ordered In0.6Al0.4As0.8Sb0.2 [P1, #1] by PET-MAD-S 1.6 (machine-learned potential) -> average volume per atom 27.4 Å³ per atom
ordered Cd0.75Zn0.25S0.5Se0.5 [Cm, #8] by Stillinger-Weber (force field) -> average volume per atom 25.0 Å³ per atom
Ba2O6SnZr [P4/mmm, #123] by r2SCAN -> average volume per atom 14.5 Å³ per atom
TiMo [Cmmm] by SevenNet-l3i5 (machine-learned potential) -> average volume per atom 16.1 Å³ per atom